Calculated properties

LDA (VWN) run on Co2Si (Fm-3m) finished: total magnetic moment per atom = 0.11 Bohr magnetons per atom
BEEF-vdW run on VWZn (P3m1), ε_biax = +2% in the (11-20) plane finished: calculated E_g = 0.00 eV